Q: What does r2SCAN+rVV10 give for C₄H₇LiO₆ (No. 14)?
A: The energy offset between the first and second valence bands is 0.00 eV.

Q: What does r2SCAN give for La3Ir2Ga3 (C2/m)?
A: The Ga 4s orbital occupancy per atom is 1.2, the occupied Ga 4s band centre relative to EF is -6.26 eV, the Ga 4p orbital occupancy per atom is 2.1 and the occupied Ga 4p band centre relative to EF is -2.10 eV.

Q: What does r2SCAN give for Ho₃Pt₂Ga₉ intermetallic (No. 71)?
A: The unscreened plasma energy of the conduction electrons is 4.11 eV, the lowest of the three principal unscreened plasma energies is 2.82 eV, the first (lowest) plasmon energy is 14.91 eV, the solar absorptance of an opaque sample is 42 %, the fraction of daylight transmitted by a 10-nm-thick film is 18 % and the width of the hyperbolic frequency range is 0.01 eV.

Q: What does r2SCAN give for AgPtRhO₄ (silver platinum rhodium oxide) (No. 74)?
A: The Pugh ratio (K/G) is 4.29, the longitudinal sound velocity is 4.96 km/s, the sound velocity vT (shear mode) is 2.09 km/s, the average elastic wave velocity vm is 2.37 km/s, the T_Debye is 303 K and the κph,min is 0.94 W/mK.

Q: What does r2SCAN give for Y₃InO (yttrium indium oxide) (No. 194)?
A: The CIE L* is 72, the color coordinate a* is -1, the b* coordinate in CIELAB colour space is 3 and the chroma (C*ab) is 3.

Task: estimate the r2SCAN+rVV10 shifted to the HSE06 gap result for CsLiTcI₆ (cesium lithium technetium iodide) (No. 149).
Answer: refractive index extrapolated to infinite wavelength 2.18, high-frequency dielectric constant ε∞ 4.75, optical constant n at 589 nm 2.91, double refraction at long wavelengths 0.094, optical birefringence at 589 nm 0.814 and lowest photon energy with direct absorption coefficient α_dir ≥ 1 μm⁻¹ 2.04 eV

Task: estimate the r2SCAN+rVV10 result for Tl₂AgPdCl₆ (thallium silver palladium chloride) (No. 87).
Answer: magnitude of the Pd spin magnetic moment with spin-orbit coupling 0.55 μB and net spin moment with SOC 0.84 μB per formula unit

Task: estimate the r2SCAN result for Pd₅Bi₃ intermetallic (No. 63).
Answer: ħω_p 3.66 eV, RMS Fermi velocity 4.30 ×10⁵ m/s, resistivity–mean free path product (ρλ) 17.4 ×10⁻¹⁶ Ω m², lowest plasma frequency ωp 3.29 eV, largest principal plasma frequency 3.96 eV and ρ0λ along the best axis 14.9 ×10⁻¹⁶ Ω m²

Task: estimate the HSE06 result for C13H16O (Cc).
Answer: calculated band gap 5.02 eV

Task: estimate the r2SCAN result for YMg₃Cu₃ intermetallic (No. 176).
Answer: absorption cross section per unit volume of a small sphere in water from 400 to 700 nm 19 μm²/μm³ and absorption cross section per unit volume of a small sphere in water from 700 to 1350 nm 3.3 μm²/μm³

Task: estimate the r2SCAN result for V₄W₄Mo₃ intermetallic (No. 12).
Answer: absorption cross section per unit volume of a small sphere in water from 400 to 700 nm 11 μm²/μm³ and absorption cross section per unit volume of a small sphere in water from 700 to 1350 nm 3.9 μm²/μm³

Task: estimate the r2SCAN result for HfW₃Fe₈ intermetallic (No. 156).
Answer: magnitude of the Hf spin magnetic moment with spin-orbit coupling 0.25 μB and net spin moment with SOC 19.64 μB per formula unit

Task: estimate the r2SCAN+U result for Ce₂Te₄O₁₁ (No. 15).
Answer: Te 5p orbital occupancy per atom 1.9, occupied Te 5p band center relative to the valence band maximum -6.39 eV, O 2p orbital occupancy per atom 4.9 and occupied O 2p band center relative to the valence band maximum -4.68 eV

Task: estimate the r2SCAN+rVV10 result for C₈H₇NO₄S (No. 2).
Answer: DOS effective mass md* of the conduction band 8.3 m_0, conduction band effective density of states Nc at 300 K 6e+20 per cm³, ΔE to next CB 0.03 eV, hole effective mass mh* 5.0 m_0, hole DOS effective mass 6.1 m_0 and valence band effective density of states Nv at 300 K 3.7e+20 per cm³

Q: What does r2SCAN+U give for Co-Cl boracite (Co₃B₇O₁₃Cl) (No. 161)?
A: The average Bader volume of Co is 10.8 Å³, the average Bader volume of B is 1.2 Å³, the average Bader volume of O is 11.8 Å³ and the average Bader volume of Cl is 27.0 Å³.

Task: estimate the r2SCAN result for ScPtSi₃ (scandium platinum silicide) (No. 65).
Answer: mean net atomic charge of Sc from Bader analysis 1.62 e, mean net atomic charge of Pt from Bader analysis -2.71 e and mean net atomic charge of Si from Bader analysis 0.36 e

Q: What does r2SCAN + SOC give for HfH₂Se (No. 160)?
A: The SOC-induced valence-band spin splitting is 93 meV and the spin-orbit-induced spin splitting in the conduction band is 150 meV.

Q: What does r2SCAN give for BaZnSn intermetallic (No. 194)?
A: The minimum Zn–Sn interatomic distance is 2.70 Å, the minimum Ba–Sn interatomic distance is 3.68 Å and the minimum Ba–Zn interatomic distance is 3.68 Å.

Q: What does r2SCAN+rVV10 give for La₆GaTe₅ (lanthanum gallium telluride) (No. 12)?
A: The minimum La–Ga interatomic distance is 3.07 Å and the minimum La–Te interatomic distance is 3.23 Å.

Q: What does r2SCAN shifted to the HSE06 gap give for AgPd(SO₄)₂ (No. 12)?
A: The index of refraction at 589 nm along a principal axis tilted 40° from a is 2.40, the refractive index at 38° from [001] at a wavelength of 589 nm is 2.18 and the refractive index for 589 nm light polarised parallel to the b-axis is 2.36.

Q: What does r2SCAN give for LaCu6P2 (P4/mmm)?
A: The calculated band gap is 0.00 eV.

Task: estimate the r2SCAN result for La₅MgIr₃O₁₆ (lanthanum magnesium iridium oxide) (No. 2).
Answer: VB1–VB2 splitting in the spin channel of the VBM 0.01 eV

Q: What does r2SCAN give for NiTiSnS₃ (nickel titanium tin sulfide) (No. 11)?
A: The Ni 3d orbital occupancy per atom is 8.9, the occupied Ni 3d band center relative to the valence band maximum is -1.99 eV, the Ti 3d orbital occupancy per atom is 2.7, the occupied Ti 3d band center relative to the valence band maximum is -3.39 eV, the Sn 5s orbital occupancy per atom is 1.9 and the occupied Sn 5s band center relative to the valence band maximum is -6.38 eV.

Task: estimate the r2SCAN result for Mn₂TiGa intermetallic (No. 123).
Answer: average Bader volume of Mn 14.1 Å³, average Bader volume of Ti 10.4 Å³ and average Bader volume of Ga 15.8 Å³